GeO2 glass, one HF molecule, at one cell's bottleneck, centred 3.02 Å from the nearest atom of the undisturbed glass, closest contact H to O 2.35 Å
functional: r2SCAN+rVV10
remark: a learned potential made the glass; a lower path may be missing
site-to-site jump distance across the barrier: 4.2 angstrom
maximum net host-atom displacement Δr_max for the jump: 0.2 angstrom
energy barrier for that single jump from its higher-energy side at coarser settings: 0.15 eV
E_m of that single hop from its lower-energy site (coarser settings): 0.42 eV

Ta3N5 glass, one Ar atom, at one cell's bottleneck, in a ring of 5 Ta and 5 N atoms, centred 0.77 Å from the nearest atom of the undisturbed glass, closest contact Ar to N 2.65 Å
functional: r2SCAN+rVV10
remark: a learned potential made the glass; bonds of the glass change; a lower path may be missing
site-to-site jump distance across the barrier: 3.3 angstrom
maximum net host-atom displacement Δr_max for the jump: 0.8 angstrom
energy barrier for that single jump from its higher-energy side at coarser settings: 0.39 eV
E_m of that single hop from its lower-energy site (coarser settings): 1.57 eV

amorphous TiSi2O6, one NO molecule, at one cell's bottleneck, in a ring of 7 Si and 7 O atoms, centred 1.76 Å from the nearest atom of the undisturbed glass, closest contact N to O 2.48 Å
functional: r2SCAN+rVV10
remark: a learned potential made the glass; the search can miss sites where the gas takes an electron or reacts
site-to-site jump distance across the barrier: 6.3 angstrom
maximum net host-atom displacement Δr_max for the jump: 0.7 angstrom
energy barrier for that single jump from its higher-energy side at coarser settings: 0.79 eV
E_m of that single hop from its lower-energy site (coarser settings): 0.97 eV

ZnSnO3 glass, one H2O molecule, at one cell's bottleneck, in a ring of 3 Sn, 2 Zn and 5 O atoms, centred 1.67 Å from the nearest atom of the undisturbed glass, closest contact H to O 1.27 Å
functional: r2SCAN+rVV10
remark: a learned potential made the glass; bonds of the glass change; for the intact gas, which may also react with the glass
site-to-site jump distance across the barrier: 2.7 angstrom
maximum net host-atom displacement Δr_max for the jump: 1.5 angstrom

GeS2 glass, one HF molecule, at one cell's bottleneck, in a ring of 8 Ge and 8 S atoms, centred 2.41 Å from the nearest atom of the undisturbed glass, closest contact H to S 1.97 Å
functional: r2SCAN+rVV10
remark: a learned potential made the glass
site-to-site jump distance across the barrier: 3.2 angstrom
maximum net host-atom displacement Δr_max for the jump: 0.4 angstrom
energy barrier for that single jump from its higher-energy side at coarser settings: 0.08 eV
E_m of that single hop from its lower-energy site (coarser settings): 0.24 eV